Simulation summary

the decomposition of adsorbed Pt(acac)2 to adsorbed Pt(acac) and adsorbed acetylacetonate on Pt(111) (acac: acetylacetonate) was studied in r²SCAN+rVV10//rev-vdW-DF2 (remark: the same calculation in rev-vdW-DF2 missed its lab check; DFT didn't follow the whole path; the saddle is mainly another motion than the bond's breaking), where its intrinsic activation energy of the surface step, from the adsorbed reactant equals 1.06 eV and its energy of the activated complex relative to the reactant in the gas phase equals -2.14 eV.
the reaction Ru(C2H5)Cp(CO)2* → Ru(C2H4)Cp(CO)2* + H* on Ru(0001) precovered with 1.3 (Cp) per nm² (1.59 nm² cell) was studied in optB88-vdW//rev-vdW-DF2 (remark: the same calculation in rev-vdW-DF2 missed its lab check on clean surfaces' barriers), where its intrinsic activation energy of the surface step, from the adsorbed reactant equals 0.88 eV, its energy of the activated complex relative to the reactant in the gas phase equals -1.82 eV and its transition-state energy relative to that on the clean surface, both referenced to the gas phase equals 0.06 eV.
Within rev-vdW-DF2, decomposition of surface-bound cyclo[CH(SiCl3)CHCHCHCH] to surface cyclopentadienyl and surface SiCl3 on CoSi(100) terminated by both Co and Si (remark: this method missed its lab check) is found to have an intrinsic activation energy of the surface step, from the adsorbed reactant of 1.18 eV and an energy of the activated complex relative to the reactant in the gas phase of -0.40 eV.
CH3* → CH2* + H* on CH3-precovered Mo(110) (7.1 CH3/nm²) (1.12 nm² cell) was studied in optB88-vdW//rev-vdW-DF2 (remark: the same calculation in rev-vdW-DF2 missed its lab check on clean surfaces' barriers), where its intrinsic activation energy of the surface step, from the adsorbed reactant equals 0.65 eV and its transition-state energy relative to that on the clean surface, both referenced to the gas phase equals 0.70 eV.
the dissociation of BHN(C(CH3)(NCH3))(CH3)* into BN(C(CH3)(NCH3))(CH3)* and H* on Ir(111) was studied in optB88-vdW//rev-vdW-DF2 (remark: the same calculation in rev-vdW-DF2 missed its lab check), where its intrinsic activation energy of the surface step, from the adsorbed reactant equals 0.00 eV.
the reaction (Cp)* → cyclo[CCHCHCHCH]* + H* on Si-terminated tetragonal MoSi2(112) was studied in r²SCAN+rVV10//rev-vdW-DF2 (remark: the same calculation in rev-vdW-DF2 missed its lab check; the surface itself rearranges), where its intrinsic activation energy of the surface step, from the adsorbed reactant equals 1.57 eV.
the reaction SiH3N(CH3)2* → N(CH3)2* + SiH3* on Si-terminated MnP-type RhSi(011) (axes b < a < c) was studied in RPBE//rev-vdW-DF2 (remark: it probably has a faster way to split), where its intrinsic activation energy of the surface step, from the adsorbed reactant equals 0.73 eV and its energy of the activated complex relative to the reactant in the gas phase equals 0.11 eV.
the reaction CH3OH* → CH3* + OH* on Al-terminated RuAl(100) was studied in RPBE//rev-vdW-DF2 (remark: a structure isn't fully relaxed), where its intrinsic activation energy of the surface step, from the adsorbed reactant equals 0.84 eV and its energy of the activated complex relative to the reactant in the gas phase equals 0.54 eV.